First-principles data

- Cd5MgS3Se3 (No. 156), under biaxial strain of -0.5% in the (0001) plane: PET-OMAD-S (machine-learned potential) energy relative to the unstrained cell 0.354 meV/atom, mean in-plane stress, positive in tension -0.436 GPa
- B11 CuTi, uniaxial [110] strain of -0.75%: EAM (force field) energy relative to the unstrained cell 0.246 meV/atom, uniaxial stress, positive in tension -0.789 GPa
- brookite TiO2 (Pbca), -1.2% biaxial strain in the (001) plane: PBEsol energy relative to the unstrained cell 3.293 meV/atom, mean in-plane stress, positive in tension -3.760 GPa